Computed values

BEEF-vdW on rescaled rev-vdW-DF2 geometries run on substitutional Al at the Zr site 1.1 Å below the Si-terminated ZrSi2(021) surface, axes c < a < b (remark: the same calculation in rev-vdW-DF2 missed its lab check on pure metals; reference state: metastable, as a structure with a displaced host atom lies lower) finished: segregation energy (from the like site 4.6 Å deep, negative if this site is favored) = -1.14 eV
hybrid DFT (HSE06) run on monoclinic HfO2 [P21/c], Rh on Hf's site, in its lowest form at each charge (remark: the spin is unsure; not checked against measurements) finished: relaxation volume (charge +1, Fermi level at the valence band top) = -1.7 Å³, relaxation volume (charge +1, Fermi level at the conduction band bottom) = -1.6 Å³